Simulation summary

Q: What does transition-state theory on r²SCAN+rVV10 give for the reaction O-V(NEtMe)3* → O-V(NEtMe)(NMeCHMe)* + HNEtMe (hydrogen transfer between ligands; following O-H* + V(NEtMe)4 → O-V(NEtMe)3* + HNEtMe; the grafted V is bonded to one O of the surface) on α-cristobalite SiO2(101) with 4.9 single silanols per nm² (1.63 nm² cell) (remark: not checked against measurements)?
A: The log10 k (k in s⁻¹) at 100 °C is -8.6, the log10 k (k in s⁻¹) at 200 °C is -4.1, the log10 k (k in s⁻¹) at 300 °C is -1.2 and the log10 k (k in s⁻¹) at 400 °C is 0.9.